Cd₂GeSiP₄ (space group No. 82) by DD-RSH-CAM with spin-orbit coupling → calculated energy gap 2.09 eV
GaSe₂ (space group No. 2) by DD-RSH-CAM with spin-orbit coupling → calculated energy gap 1.75 eV
SiPN₃ (space group No. 4) by DFT-HSE06 → calculated energy gap 5.80 eV
TiMg₆O₈ (space group No. 225) by DFT-HSE06 → calculated energy gap 5.48 eV
EuKAsSe₃ (space group No. 14) by DFT-HSE06 → calculated energy gap 1.70 eV
Th3P4-type La₃Te₄ by DFT-HSE06 → calculated energy gap 0.00 eV
cobalt digermanide (space group No. 64) by DFT-r2SCAN → calculated energy gap 0.00 eV [lab value: CoGe2 (phase not stated): band gap 0 eV (metallic, no gap)]
Al₃FeTa₂ (space group No. 57) by DFT-r2SCAN → calculated energy gap 0.00 eV
Ga₂Ag₄Sr (space group No. 139) by r²SCAN+rVV10 → calculated energy gap 0.00 eV
MoCa₆O₈ (space group No. 225) by DFT-HSE06 → calculated energy gap 1.81 eV
C3A (space group No. 1) by DFT-HSE06 → calculated energy gap 5.06 eV
lithium cadmium vanadate (space group No. 63) by DFT-HSE06 → calculated energy gap 4.46 eV
(SeClF5)(SeF6)11 (space group P1) by optB86b-vdW → calculated energy gap 2.46 eV
Bi₁₆O₃₉BFS₇ (space group No. 1), NSP calculation by DFT-HSE06 → calculated energy gap 3.77 eV
Pt₂Sc₇S₂ (space group No. 12) by DFT-HSE06 → calculated energy gap 0.00 eV
Na₆Zn₄O₈ (space group No. 2) by DFT-HSE06 → calculated energy gap 3.36 eV
Tm2O2Se (space group P-3m1) by DFT-HSE06 (remark: 4f levels left out) → calculated energy gap 3.08 eV
SrMg2(PO4)2 (space group P-3), no spin by PBE0 → calculated energy gap 7.44 eV
Ga₂BiSe₄ (space group No. 126) by DFT-HSE06 → calculated energy gap 2.81 eV
Ag₃PTe₄ (space group No. 31) by DFT-HSE06 → calculated energy gap 0.74 eV
Zn₂Ge₂SbP₃ (space group No. 5) by G0W0 with spin-orbit coupling → calculated energy gap 1.41 eV
BiLaO₃ (space group No. 15) by DFT-HSE06 → calculated energy gap 4.23 eV
BeHg₂Te₃ (space group No. 9) by r²SCAN+rVV10 → calculated energy gap 0.73 eV
NbCo2Al4 (space group R-3m) by DFT-r2SCAN → calculated energy gap 0.00 eV
Lu₄GeSe₃ (space group No. 139) by r²SCAN+rVV10 → calculated energy gap 0.00 eV
Ta₃Ti (space group No. 65) by DFT-r2SCAN → calculated energy gap 0.00 eV
CdCu₂PbSe₃S (space group No. 8) by DFT-HSE06 → calculated energy gap 0.00 eV
β-iron disilicide by DFT-HSE06 → calculated energy gap 1.61 eV [lab value: band gap 0.85 eV (β, direct, approximate)]
BaPb₂C₂O₆F₂ (space group No. 166) by DFT-HSE06 → calculated energy gap 5.43 eV
AlMgH₅ (space group No. 20) by DFT-HSE06 → calculated energy gap 4.39 eV
Cd₇Be₈SrSi₁₆As₃₂ (space group No. 82) by r²SCANh → calculated energy gap 1.84 eV
YSBr (space group No. 59) by DFT-HSE06 → calculated energy gap 3.84 eV